DFT results

| crystal | symmetry | method | result |
|---|---|---|---|
| KTmCl4 | C2/c | r2SCAN+rVV10 | mean K Bader volume 22.4 Å³; mean Tm Bader volume 13.8 Å³; mean Cl Bader volume 34.9 Å³ |
| monoclinic Sc₄Ti₂Si₃C₃ | #15 | DFT (r2SCAN) | mean Sc Bader volume 10.5 Å³; mean Ti Bader volume 9.2 Å³; mean Si Bader volume 24.6 Å³; mean C Bader volume 15.7 Å³ |
| monoclinic ordered Sr₃Mg₁.₅Zn₀.₅ | #11 | DFT (r2SCAN) | mean Sr Bader volume 28.3 Å³; mean Mg Bader volume 55.5 Å³; mean Zn Bader volume 52.7 Å³ |
| hexagonal MnCuGa | #194 | DFT (r2SCAN) | mean Mn Bader volume 12.1 Å³; mean Cu Bader volume 14.0 Å³; mean Ga Bader volume 15.1 Å³ |
| tetragonal CrSnO₄ | #119 | r2SCAN+U | mean Cr Bader volume 7.2 Å³; mean Sn Bader volume 10.2 Å³; mean O Bader volume 13.8 Å³ |
| orthorhombic CaMn₂O₂(PO₄)₂ | #70 | r2SCAN+U | mean Ca Bader volume 11.9 Å³; mean Mn Bader volume 6.8 Å³; mean P Bader volume 2.7 Å³; mean O Bader volume 12.7 Å³ |
| rhombohedral RhIrPt₂ | #160 | DFT (r2SCAN) | mean Rh Bader volume 13.4 Å³; mean Ir Bader volume 14.6 Å³; mean Pt Bader volume 15.3 Å³ |
| monoclinic Cd₂OS | #8 | DFT (r2SCAN) | mean Cd Bader volume 18.7 Å³; mean O Bader volume 15.1 Å³; mean S Bader volume 28.0 Å³ |
| rhombohedral AgScS₂ | #160 | DFT (r2SCAN) | mean Ag Bader volume 21.9 Å³; mean Sc Bader volume 10.0 Å³; mean S Bader volume 25.8 Å³ |
| TaPd2Te3 | P21/m | r2SCAN+rVV10 | mean Pd Bader volume 18.5 Å³; mean Ta Bader volume 14.6 Å³; mean Te Bader volume 32.0 Å³ |
| monoclinic C₇H₆AuCl₃N₂ | #9 | r2SCAN+rVV10 | mean Au Bader volume 21.3 Å³; mean C Bader volume 10.2 Å³; mean N Bader volume 17.0 Å³; mean H Bader volume 4.7 Å³; mean Cl Bader volume 30.7 Å³ |
| hexagonal KAuTe | #194 | r2SCAN+rVV10 | mean K Bader volume 20.9 Å³; mean Au Bader volume 31.8 Å³; mean Te Bader volume 38.4 Å³ |